Calculated properties

compound, space group, functional, net spin moment [μB per atom]
Rb2PaMoO6, "I4/mmm, no. 139", r2SCAN, 0.0